Simulation summary

We ran r²SCAN+rVV10 on VMoTe4 (Cm) and found that its magnetic moment is 0.0 μ_B/atom.
We ran r²SCAN+rVV10 on Cs2Ni2RhS4 (Fmmm) and found that its magnetic moment is 0.1 μ_B/atom.
When Rb2CoAuO4 (Amm2) is calculated with r²SCAN+U, the magnetic moment is 0.0 μ_B/atom.
We ran r²SCAN+U on FeTiRuO6 (P-31c) and found that its magnetic moment is 0.2 μ_B/atom.
When CaNpF6 (Fm-3m) is calculated with DFT (r2SCAN), the magnetic moment is 0.4 μ_B/atom.
When Ba3Ca13 (Amm2) is calculated with DFT (r2SCAN), the magnetic moment is 0.0 μ_B/atom.
When Li4VCl6F (R3m) is calculated with r²SCAN+U, the magnetic moment is 0.2 μ_B/atom.
We ran DFT (r2SCAN) on Ag2Cr2TiS6 (P-31m) and found that its magnetic moment is 0.0 μ_B/atom.